Q: What does ωB97M-V/SMD//B3LYP-D4 give for the third intermediate in the aqueous cleavage of the Si-O bond of Si(OSiH3)F2-OSiH3 (a cluster model of SiO2) by acid hydrolysis with H3O⁺ (3 further explicit waters, etchant at 1 mol/L, associative path; at this point: adduct)?
A: The WBI of the Si–O bond to the leaving group is 0.70, the IAO partial charge of the central Si is 2.00 e and the charge of the departing O atom in the intrinsic atomic orbital basis is -1.01 e.